First-principles data

[GFN1-xTB (tight binding)] AlB5P6 [Amm2]: lowest optical-branch frequency at the BZ center (negative for an imaginary mode) = -289.9 cm⁻¹
[rev-vdW-DF2] B2NAs [P-6m2], using the B2NP cell parameters: lowest optical-branch frequency at the BZ center (negative for an imaginary mode) = -413.3 cm⁻¹
[PBEsol] MgLu2Al [Fm-3m]: lowest optical-branch frequency at the BZ center (negative for an imaginary mode) = 106.4 cm⁻¹
[PBE] carborundum [R-3m], uniaxial strain ε = -1.6% along [11-20]: lowest optical-branch frequency at the BZ center (negative for an imaginary mode) = 197.3 cm⁻¹
[revPBE] hcp metallic silver: lowest optical-branch frequency at the BZ center (negative for an imaginary mode) = 72.11 cm⁻¹
[MACE-MPA-0 (machine-learned potential)] TiMoCN [P3m1]: lowest optical-branch frequency at the BZ center (negative for an imaginary mode) = 117.9 cm⁻¹
[PBEsol] MgCd5Se3Te3 [P3m1]: lowest optical-branch frequency at the BZ center (negative for an imaginary mode) = 18.99 cm⁻¹
[r2SCAN] In2AlAs3 [P3m1]: lowest optical-branch frequency at the BZ center (negative for an imaginary mode) = 31.12 cm⁻¹
[PBEsol] K2PtC2 [P-3m1], under biaxial strain of +1.5% in the (11-20) plane: lowest optical-branch frequency at the BZ center (negative for an imaginary mode) = 55.16 cm⁻¹
[PBEsol] CoNiAl2 [P4/mmm], +2.4% biaxial strain in the (100) plane, other dimensions held: lowest optical-branch frequency at the BZ center (negative for an imaginary mode) = 167.3 cm⁻¹
[PBE] SnMgSe2 [R-3m]: lowest optical-branch frequency at the BZ center (negative for an imaginary mode) = 63.80 cm⁻¹
[MACE-MPA-0 (machine-learned potential)] WTaCAl [R3m]: lowest optical-branch frequency at the BZ center (negative for an imaginary mode) = 104.8 cm⁻¹
[PET-OMAD-S (machine-learned potential)] AuIn2Sn2 [I4/mmm]: lowest optical-branch frequency at the BZ center (negative for an imaginary mode) = 31.77 cm⁻¹
[MACE-MPA-0 (machine-learned potential)] H2CdSnO4 [Pm]: lowest optical-branch frequency at the BZ center (negative for an imaginary mode) = 99.50 cm⁻¹
[PET-OMat-S (machine-learned potential)] CrMn2Ni3P3 [Amm2]: lowest optical-branch frequency at the BZ center (negative for an imaginary mode) = 148.0 cm⁻¹
[PET-OMat-S+D3(BJ) (machine-learned potential)] 1T-HfS2 [P-3m1], +2% uniaxial strain along [11-20], other dimensions held: lowest optical-branch frequency at the BZ center (negative for an imaginary mode) = 139.1 cm⁻¹
[SevenNet-l3i5 (machine-learned potential)] Ru2Co2Ni [R3m]: lowest optical-branch frequency at the BZ center (negative for an imaginary mode) = 55.70 cm⁻¹
[MACE-MPA-0 (machine-learned potential)] InSc2AlSe6 [R3]: lowest optical-branch frequency at the BZ center (negative for an imaginary mode) = 52.83 cm⁻¹
[GFN1-xTB (tight binding)] Cu3AgBr4 [P-43m]: lowest optical-branch frequency at the BZ center (negative for an imaginary mode) = 48.66 cm⁻¹
[SevenNet-0 (machine-learned potential)] wurtzite InAs [P63mc]: lowest optical-branch frequency at the BZ center (negative for an imaginary mode) = 43.97 cm⁻¹
[PET-OMat-S (machine-learned potential)] Hg2ZnTe3 [C2], -2% biaxial strain in the (100) plane: lowest optical-branch frequency at the BZ center (negative for an imaginary mode) = 25.47 cm⁻¹
[PBE+D4] ordered In0.5Al0.5Sb [I-42d], under biaxial strain of +1% in the (001) plane: lowest optical-branch frequency at the BZ center (negative for an imaginary mode) = 40.72 cm⁻¹
[PBEsol] Co2PdGe [Fm-3m]: lowest optical-branch frequency at the BZ center (negative for an imaginary mode) = 151.3 cm⁻¹
[EAM (force field)] NiAg [R-3m], at 1.5 GPa: lowest optical-branch frequency at the BZ center (negative for an imaginary mode) = 95.14 cm⁻¹